compound & space group & system & functional & E_vac − EF [eV] \\
\hline
Y-Co-Ru compound Y₂Co₃Ru & R3̄m & (101̄7) face & r²SCAN & 3.26 \\
Ba₂Fe₃PdAs₄ (barium iron palladium arsenide) & P4₂/mcm & (113) face & r²SCAN & 3.75 \\
Fe₁₃Si₂ (iron silicide) & P1̄ & (111) face & r²SCAN & 4.38 \\
Zr-Co compound ZrCo₃ & R3̄m & (101̄1) face & r²SCAN & 3.51 \\
(010)-oriented CoCrSi₄ThY surface & Pmmn & - & r²SCAN & 3.94 \\
ZrNb₂N₂ (zirconium niobium nitride) & P6₃/mmc & (202̄1) face & r²SCAN & 3.67 \\
W₂MnB₄ (tungsten manganese boride) & Immm & (110) face & GGA-PBEsol & 4.87 \\
Zr₂Nb₂C₃ (zirconium niobium carbide) & C2/m & (201) face & r²SCAN & 3.48 \\